Computed values

## LiRbBr₂ (Immm, No. 71), uniaxially strained by -1.5% along [100]
vdW-DF2 results
calculated energy gap: 3.90 eV